First-principles data

Q: What does r²SCAN+rVV10 give for PtTaHf₂S₈ [#156]?
A: The formation energy from the elements is -1.36 eV per atom.

Task: estimate the DFT-LDA result for SrPbSn2O6 [I-42m].
Answer: CBM effective mass 0.42 m_0

Task: estimate the HISS result for C₃H₅N₉ [#2] (+1% biaxial strain in the (001) plane).
Answer: CBM effective mass 1.99 m_0

Q: What does r²SCAN+D3(BJ) give for AlNi₅Se₂ [#139] (+0.75% biaxial strain in the (001) plane)?
A: The unit-cell parameter a is 3.564 Å, the lattice parameter c is 17.98 Å, the D_calc is 6.954 g/cm³, the average nearest-neighbour interatomic distance is 2.349 Å, the shortest Al–neighbor distance in the first coordination shell is 2.488 Å and the first-shell Al bond distance (max.) is 2.520 Å.

Task: estimate the DFT (PBEsol) result for CsKOsO4 [I-4].
Answer: minimum optical phonon frequency ω_min at the Γ point (imaginary modes negative) 59.02 cm-1, relative permittivity ε_r (electronic contribution, averaged over directions) 2.536 and isotropically averaged refractive index n(λ → ∞) 1.593

Q: What does DFT (PBEsol) give for Y₂MgS₃ [#164]?
A: The K_0 is 90 GPa.

Q: What does r2SCAN meta-GGA give for Nb4P5 [I4/m] (+1% biaxial strain in the (001) plane)?
A: The unit-cell parameter a is 7.945 Å, the lattice parameter c is 4.974 Å, the D_calc is 5.569 g/cm³, the average nearest-neighbour interatomic distance is 2.497 Å, the shortest Nb–neighbor distance in the first coordination shell is 2.495 Å and the first-shell Nb bond distance (max.) is 2.652 Å.

Task: estimate the v2-sregTM result for EuZnSbF [P4/nmm] (+0.75% shear strain between [001] and [100]).
Answer: calculated energy gap 0.00 eV